Simulation summary

## V5Se2S2 [C2/m, No. 12]
PET-OMat-S (machine-learned potential) results
G_VRH: 66.99 GPa
VRH Young's modulus: 165.1 GPa
ν (Hill average): 0.233
isotropic aggregate VP: 5.736 km s⁻¹
speed of sound (shear waves, polycrystal): 3.386 km s⁻¹
θD from the mean sound velocity: 452.3 K